{"compound": "V_Si close to the interface of Si grown pseudomorphically on Si0.75Ge0.25(001)", "system": "Si0.75Ge0.25 side of interface 1, d = 7.6 Å, NN = 1 Ge + 3 Si", "method": "HSE", "remark": "one site in one model; this method missed its lab check", "energy of the -1/-2 transition level relative to the valence-band edge of Si0.75Ge0.25 [eV]": 0.80, "depth of the (-1/-2) level below the Si0.75Ge0.25 conduction band minimum [eV]": 0.20, "-1/-2 trap level above the silicon valence band edge [eV]": 0.97, "Ec − E(-1/-2), Si [eV]": 0.02}
{"compound": "interstitial O near the interface of SiO2 on Si0.75Ge0.25(001) strained to Si", "system": "1.9 Å into the amorphous SiO2 from interface 1, bonded to 1 Ge + 2 Si at charge +1, bonded to 2 Si at charge -2", "method": "TASK", "remark": "one site in one model; one charge is only metastable; the same calculation in HSE06 missed its lab check", "energy of the 0/-1 transition level relative to the valence-band edge of Si0.75Ge0.25 [eV]": 1.86}